{"formula": "Si(001)-(2×1)-Cl surface with the in-plane lattice strained +1.5% from its unstrained value", "case": "reaction Ge (second layer) + Si (top layer) → Ge (top layer) + Si (second layer) (direct exchange between the top two layers; the two bonded atoms swap places directly, with no adatom or vacancy to help), 2.44 nm² cell", "xc": "rev-vdW-DF2//r2SCAN+rVV10", "remark": "not checked against measurements", "forward activation energy [eV]": 2.99, "activation energy for the back reaction [eV]": 2.67}
{"formula": "F_O defect in a-In-Ga-Zn-O with a cation ratio of In:Ga:Zn = 4:2:3", "case": "at an O site originally bonded to Ga at 1.89 Å, Ga at 1.92 Å, In at 2.29 Å, In at 2.30 Å", "xc": "HSE06 (relaxed in HSE06)", "remark": "a learned potential made the glass; not checked against measurements; one site in one model", "charge-state transition level (+/-) under the CBM [eV]": -1.03}
{"formula": "C in place of one Si atom 5.6 Å below the Si-terminated ZrSi2(021) surface", "case": "axes c < a < b", "xc": "r2SCAN+rVV10 on rescaled rev-vdW-DF2 geometries", "remark": "the same calculation in rev-vdW-DF2 missed its lab check on pure metals", "substitutional incorporation energy (C supplied by gaseous CH₄ minus 2 H₂, displaced Si going to crystalline Si) [eV]": 3.08}
{"formula": "trimethyl(pyrrolidino)silane adsorbed on hydroxylated anatase TiO2(001), with 4.7 terminal OH per nm²", "case": "coverage 0.78 per nm², intact", "xc": "r2SCAN+rVV10", "remark": "the real surface's reconstruction is left out; at best metastable, as a reacted form is lower in r2SCAN+rVV10", "Bader charge on the adsorbate (net, positive for electron loss) [e]": 0.13, "adsorption-induced vacuum level shift [eV]": -0.70}
{"formula": "wurtzite BeO with Zn on 33.3% of the cation sites", "case": "stress-free, one quasi-random Be32Zn16O48 cell", "xc": "r2SCAN+rVV10", "average Born effective charge of Be perpendicular to the c axis [e]": 1.88, "Z*_33(Be), mean, with axis 3 along c [e]": 1.93, "average Born effective charge of Zn perpendicular to the c axis [e]": 1.94, "Z*_33(Zn), mean, with axis 3 along c [e]": 2.05, "average Born effective charge of O perpendicular to the c axis [e]": -1.90, "Z*_33(O), mean, with axis 3 along c [e]": -1.97}
{"formula": "orthorhombic Rh₂Si", "sg": "Pnma", "case": "0.2 at.% excess Si", "xc": "r2SCAN + dilute-defect thermodynamics", "remark": "this method missed its lab check on diffusion in compounds", "effective activation energy for diffusion via Rh vacancies along the b axis at 300 °C (formation + migration) [eV]": 1.43, "E_a = E_f + E_m for diffusion along [010] mediated by Si antisite-vacancy pairs at 300 °C, effective value [eV]": 1.26, "effective activation energy for diffusion via Rh interstitials along the b axis at 300 °C (formation + migration) [eV]": 5.37, "effective activation energy for diffusion via Si interstitials along the b axis at 300 °C (formation + migration) [eV]": 2.54}
{"formula": "wurtzite GaN with B on 16.7% of the cation sites", "case": "(0001) film at -2% biaxial strain, one quasi-random Ga40B8N48 cell, uniform polarization reversal through the layered hexagonal structure", "xc": "HSE06 on r2SCAN+rVV10 geometries", "calculated E_gap (at the transition state) [eV]": 3.4}
{"formula": "amorphous InGaZnO4 (cooled at 3 K/ps)", "case": "O atom (bonded to 1 In, 1 Ga and 1 Zn at 1.85 to 2.09 Å), defect-free, quenched sample 4", "xc": "r2SCAN with semicore states", "remark": "such values missed their lab check; a learned potential made the glass", "¹⁷O quadrupolar coupling constant C_Q [MHz]": 5.44}
{"formula": "gaseous ZnMe(OAc)", "xc": "PBE0-D3(BJ)", "μ [D]": 0.74, "highest occupied molecular orbital (HOMO) energy [eV]": -7.98, "calculated HOMO-LUMO energy gap [eV]": 7.54, "zero-point vibrational energy (ZPVE) [kJ/mol]": 227.3, "S°(298 K) [J/(mol K)]": 392, "harmonic ν̃ of the most intense IR band [cm⁻¹]": 1592}
{"formula": "amorphous In-Ga oxide (In:Ga = 1:2)", "case": "Ga atom (bonded to 5 O; 3.99 Å from the defect) at an O vacancy holding one H (charge -1; as H on metal; the missing O was bonded to 4 In; nearest metals In at 2.0 Å, In at 2.1 Å, In at 2.2 Å, In at 2.8 Å and Ga at 3.3 Å)", "xc": "r²SCAN", "remark": "such values missed their lab check; a learned potential made the glass; metals trap two of the electrons, and in HSE06 such forms are almost never as stable as charge +1", "⁷¹Ga C_Q [MHz]": -14.6, "η (EFG)": 0.23}
{"formula": "polar orthorhombic HfO₂ (space group Pca2₁)", "case": "(011) film at +2% biaxial strain, lowest unconstrained path found for polarization reversal in 32 formula units", "xc": "HSE06 on r2SCAN+rVV10 geometries", "remark": "not checked against measurements", "ferroelectric switching barrier [meV per formula unit]": 33.9}
{"formula": "GaN", "case": "Co interstitial (Coᵢ)", "xc": "r2SCAN with HSE06 band edges", "remark": "a lower state may be missing", "maximum stable charge state [e]": 2, "lower end of the stable charge-state range [e]": 0.00}
{"formula": "amorphous phase of In-Ga-Zn-O with 3:1:2 cation stoichiometry", "case": "O atom (neighbours Ga at 1.87 Å (which has 4 O), In at 2.17 Å (5 O), In at 2.21 Å (6 O); 2.96 Å from the defect) at an O vacancy (charge 0; the missing O was bonded to 1 In, 1 Ga and 2 Zn; nearest metals Ga at 1.7 Å, Zn at 1.8 Å, Zn at 1.9 Å, In at 2.6 Å and Ga at 3.3 Å), 1 eV broadening, energy scale calibrated to ZnO's measured peak", "xc": "r2SCAN with half a core hole", "remark": "such values missed their lab check; a learned potential made the glass", "photon energy at which the O K-edge absorption cross section first reaches 0.25 Mb [eV]": 531.31, "intensity-weighted mean energy of the O K-edge absorption (528–548 eV) [eV]": 538.45, "E_peak (O K-edge XAS, peak 1 of 3) [eV]": 534.4, "O K-edge NEXAFS peak energy (2nd peak out of 3) [eV]": 537.8, "O K-edge absorption peak energy (3rd of 3 peaks) [eV]": 547.1}
{"formula": "surface reaction between Al(CH₃)₃Cl* and MoCl₃* giving Al(CH₃)₂Cl* and Mo(CH₃)Cl₃* on molybdenum (111)", "xc": "harmonic transition-state theory on RPBE//rev-vdW-DF2", "remark": "the barrier may be far too high, as the path may not begin at the reactant's lowest pose; only an estimate, as no saddle converged", "log10 of the site-normalized forward rate constant in s⁻¹ at unit coverages, 200 °C": -15.2, "log10 of the site-normalized forward rate constant in s⁻¹ at unit coverages, 300 °C": -10.3, "log10 of the site-normalized forward rate constant in s⁻¹ at unit coverages, 400 °C": -6.8, "lg(k_rev/s⁻¹) at 300 °C, site-normalised, unit coverages": -13.1}
{"formula": "the reaction OCHNCHO* → OCHNCO* + H* on Cu(111)", "xc": "harmonic transition-state theory on optB88-vdW//rev-vdW-DF2", "remark": "the same calculation in rev-vdW-DF2 missed its lab check on barriers", "base-10 logarithm of the forward reaction rate constant in s⁻¹ at 200 °C": -1.3, "base-10 logarithm of the forward reaction rate constant in s⁻¹ at 300 °C": 1.3, "base-10 logarithm of the forward reaction rate constant in s⁻¹ at 400 °C": 3.1, "lg(k_rev/s⁻¹) at 300 °C, site-normalised, unit coverages": 8.6}
{"formula": "the gas-phase dissociation MgCl(OtBu) → Mg(OtBu) + Cl", "xc": "B2GP-PLYP-D3(BJ)//ωB97X-D3(BJ)", "remark": "not checked against measurements", "bond dissociation energy at 0 K [eV]": 4.72}
{"formula": "OSG network (SiCOH) of composition Si₂₂C₂₂O₃₃H₆₆ with as many CH3 groups as silicon atoms", "case": "reaction Si-CH3 + H2 → Si-H + CH4 of one molecule with one Si-CH3 bond, at one 1.85 Å bond picked as typical, with the attacked Si bonded to 3 O and 1 C, and the leaving C to 3 H and 1 Si at angles of 110°, 111° and 112° to the bond, before the molecule comes", "xc": "r2SCAN+rVV10", "remark": "the glass is a bond-switching model", "atoms-in-molecules (AIM) charge on the Si undergoing attack [e]": 3.15, "leaving C Bader charge [e]": -0.77}
{"formula": "Ru(0001), with a quarter layer of O in hcp hollows (2×2)", "case": "N atom (in C2H6NSi; bonded to 2 C and Si) of reacted SiH3(NMe2) (split into C2H7NSi (on Ru) and 2 × H (on Ru)), coverage 0.99 per nm²", "xc": "RPBE ΔSCF on r2SCAN+rVV10 geometries", "remark": "not checked against measurements; other products may be lower", "core-level N 1s binding-energy shift (relative to N bonded to 2 C and Si in gaseous SiH3(NMe2), after adding the adsorbate-free surface's work function) [eV]": -0.63}
{"formula": "C₂H₆* -> C₂H₅* + H* on RhSi(011) with the MnP structure, Si-terminated, in the b < a < c setting", "xc": "optB88-vdW//rev-vdW-DF2", "remark": "the same calculation in rev-vdW-DF2 missed its lab check", "energy barrier for the surface reaction from the adsorbed initial state [eV]": 1.23, "transition-state level on the energy profile, with the gas-phase reactant as zero [eV]": 0.91}
{"formula": "polar orthorhombic (Pca21) ZrO2 with Zn on 3.12% of the cation sites and compensating vacancies on 1.56% of the O sites", "case": "stress-free, one quasi-random Zr31ZnO63 cell", "xc": "r2SCAN+rVV10", "cell volume normalised by the number of cation sites [Å3]": 33.91, "average anion off-centring along the polar direction, relative to the fluorite sites [Å]": 0.271}
{"formula": "polar orthorhombic (Pca21) Hf0.5Zr0.5O2 with C on 6.25% of the cation sites", "case": "stress-free, one quasi-random Hf15Zr15C2O64 cell, uniform polarization reversal through the tetragonal structure", "xc": "r2SCAN+rVV10", "remark": "the tetragonal structure is distorted", "mean anion travel with respect to the cation sublattice [Å]": 0.531, "effective charge of an anion over its travel [e]": -1.98}
{"formula": "elementary step Ni(CO)₃* + * → Ni(CO)₂* + CO* on Ni(111)", "xc": "harmonic transition-state theory on RPBE//rev-vdW-DF2", "remark": "no saddle was found on the path; a reactant or product has no intact minimum", "lg(k_rev/s⁻¹) at 300 °C, site-normalised, unit coverages": 10.8}
{"formula": "a-SiO₂ (4.1 OH/nm²)", "case": "HfCl4 adsorbed on a full inhibitor layer of methanesulfonic acid (bound by MeSO3H + OH* → CH3SO3* + H2O; 3.4 per nm²), less one molecule per cell,, 1.45 nm² cell", "xc": "transition-state theory on rev-vdW-DF2//r2SCAN+rVV10", "remark": "not checked against measurements; one patch of a glass that a learned potential made; the slab has a lower form; with estimated vibrations", "E_a(molecular desorption, 250 °C) in the Arrhenius rate law [eV]": 0.89, "lg(k_des/s⁻¹), molecular desorption, T = 150 °C": 7.3, "lg(k_des/s⁻¹), molecular desorption, T = 250 °C": 9.3, "lg(k_des/s⁻¹), molecular desorption, T = 350 °C": 10.7}
{"formula": "Be-doped rock-salt MgO (2 Be replacing Mg in 16 formula units)", "case": "one quasi-random cell, (111) film at -2% biaxial strain, space group P1, pseudocubic axes a ≤ b ≤ c", "xc": "PBEsol on r2SCAN+rVV10 geometries", "remark": "not checked against measurements", "mean Z*_aa(Be) [e]": 1.98, "average Born effective charge of Be along the b axis [e]": 1.98, "⟨Z*_cc⟩ of Be [e]": 2.04, "mean Z*_aa(Mg) [e]": 1.95, "average Born effective charge of Mg along the b axis [e]": 1.95, "⟨Z*_cc⟩ of Mg [e]": 1.95}